DFT results

Crystal & Space group & System & Theory & Remark & Result & experiment \\
\hline
trigonal CdZn$_2$S$_3$ & P3m1, trigonal & at a pressure of 1.5 GPa & DFT (PBEsol) & - & volume 20.5 A^3/atom & - \\
cubic ordered Cd$_{0.75}$Hg$_{0.25}$Se & P$\bar{4}$3m, cubic & - & PET-MAD-S 1.6 (machine-learned potential) & - & volume 29.1 A^3/atom & - \\
trigonal ordered Ga$_{0.5}$Al$_{0.5}$N & P3m1, trigonal & - & PET-OMAD-S (machine-learned potential) & - & bulk elastic modulus 190 GPa & - \\
tetragonal Co$_4$Rh & I4/m, tetragonal & - & DFT (PBEsol) & - & magnetization M 1.51 μB/atom & - \\
trigonal Mg$_2$HgZnS$_4$ & P3m1, trigonal & - & hybrid DFT (HSE06) & - & calculated bandgap energy 2.17 eV & - \\
monoclinic Mg$_3$Hf$_5$ZrN$_3$ & Cm, monoclinic & - & hybrid DFT (HSE06) & - & volume 17.3 A^3/atom & - \\
CuSn4 & Ccce & - & DFT (r2SCAN) & - & minimum optical phonon frequency ω$_{min}$ at the Γ point (imaginary modes negative) 36.16 1/cm & - \\
2H-barium nickel trioxide & - & +1.5% biaxial (10$\bar{1}$0) strain at constant perpendicular cell length & hybrid DFT (HSE06) & - & calculated bandgap energy 3.13 eV & - \\
hexagonal HfWN$_2$ & P$\bar{6}$m2, hexagonal & - & DFT (PBEsol) & - & DOS near E$_F$ (about ±0.4 eV) 0.402 states/eV per atom & - \\
cubic ZrNi$_4$Au & F$\bar{4}$3m, cubic & - & r2SCAN-L & - & ΔE$_f$ -0.42 eV per atom & - \\
Fr5CuO2Te & P4/mmm & - & DFT (r2SCAN) & - & calculated bandgap energy 0.52 eV & - \\
tetragonal HfPtAu$_2$ & P4/mmm, tetragonal & - & HSE12s & - & DOS near E$_F$ (about ±0.2 eV) 0.705 states/eV per atom; mean Fermi velocity ⟨v$_F$⟩ 4.051 10⁵ m/s & - \\
Ti6BSi2 & P-62m & - & hybrid DFT (HSE06) & - & DOS near E$_F$ (about ±0.2 eV) 0.412 states/eV per atom & - \\
rhombohedral In$_5$N$_2$P$_2$As & R3m, rhombohedral & +2.4% biaxial (0001) strain at constant perpendicular cell length & DFT (r2SCAN) & - & average nearest-neighbor distance 2.368 Å; shortest P–X distance (X in the first shell) 2.518 Å; maximum first-shell P–neighbour separation r$_{max}$ 2.572 Å & - \\
trigonal Ge$_2$SSe$_2$Te & P3m1, trigonal & fixed Pt$_2$SSe$_2$Te cell & rVV10 & - & calculated bandgap energy 0.00 eV & - \\
tetragonal Sr$_4$NiPtZn$_2$N$_2$ & I4/mmm, tetragonal & - & DFT (r2SCAN) & - & ΔE$_f$ -0.45 eV per atom & - \\
trigonal B$_3$P$_2$Sb & P3m1, trigonal & (0001) plane strained biaxially by +0.5% & hybrid DFT (HSE06) & - & calculated bandgap energy 0.90 eV & - \\
tetragonal HfIr$_2$Cu & P4/mmm, tetragonal & - & RPA@PBEsol & doubtful: it includes the strain energy of another functional's geometry & ΔE$_f$ -0.59 eV per atom & - \\
wurtzite BP & P63mc & -0.8% uniaxial strain along [11-20] & PBEsol on HSE06 bands with spin–orbit coupling & doubtful & orientation-averaged electron mobility at room temperature 3648 cm²/Vs; μ$_e$ along the stress axis at room temperature 2948 cm²/Vs; average μ$_e$ perpendicular to the stress direction at room temperature 3999 cm²/Vs; Tr(μ$_h$)/3 at room temperature 2993 cm²/Vs; mean transverse hole mobility μ$_h$ (⊥ loading axis, T = 300 K) 2022 cm²/Vs & unstrained BP (sphalerite, low-temperature, F-43m): hole mobility 70 cm²/(V s) (298 K); unstrained BP (zincblende, F-43m): electron mobility 120 cm²/(V s) (300 K, drift mobility) \\
cubic La$_2$CuGe & Fm$\bar{3}$m, cubic & - & AM05 & - & ΔE$_f$ -0.41 eV per atom & - \\
cubic MnCoNiCd & F$\bar{4}$3m, cubic & - & DFT (LDA) & - & ΔE$_f$ 0.25 eV per atom & - \\
BaSrLaRuO6 & R3 & - & SCAN0 & not the ground state & magnetization M 0.30 μB/atom & - \\
monoclinic ordered Sr$_{0.75}$Ca$_{1.25}$As & C2, monoclinic & - & BLYP & - & volume 31.0 A^3/atom & - \\
rhombohedral Sr$_3$Ca$_3$SnS$_8$ & R$\bar{3}$m, rhombohedral & +3% uniaxial strain parallel to [11$\bar{2}$0] & DFT (r2SCAN) & - & mean transverse strain ε$_{trans}$ -0.736 % & - \\
monoclinic Ga$_2$AlTe$_3$ & C2/m, monoclinic & -1.2% uniaxial strain parallel to [010] & HSE06+D3(BJ) & - & calculated direct gap E$_g$,dir 2.052 eV & - \\
HgZn3SeTe3 & P3m1 & - & DFT (PBEsol) & without LO-TO splitting & highest-frequency Γ mode without LO–TO splitting 216 1/cm & - \\
tetragonal Cs$_2$Sr$_2$SbAs & P4mm, tetragonal & - & DFT (PBEsol) & - & Debye temperature Θ$_D$ from the average sound velocity 131.1 K & - \\
rhombohedral In$_4$NAs$_3$ & R3m, rhombohedral & (0001) plane strained biaxially by -2.4% & r2SCAN+D4 & - & volume 24.0 A^3/atom & - \\
rhombohedral In$_3$Ga$_2$Al$_2$P$_7$ & R3m, rhombohedral & - & DFT (PBEsol) & - & volume 22.4 A^3/atom & - \\
Mg4AuAg2 & R-3m & - & rev-vdW-DF2 & doubtful: it includes the strain energy of another functional's geometry & ΔE$_f$ -0.30 eV per atom & - \\
monoclinic scandium orthoniobate & C2/m, monoclinic & (001) plane strained biaxially by +1.6% & hybrid DFT (HSE06) & - & minimum optical phonon frequency ω$_{min}$ at the Γ point (imaginary modes negative) 34.56 1/cm & - \\
rhombohedral Sr$_2$FeAgO$_6$ & R$\bar{3}$, rhombohedral & - & MACE-MPA-0 (machine-learned potential) & - & volume 13.0 A^3/atom & - \\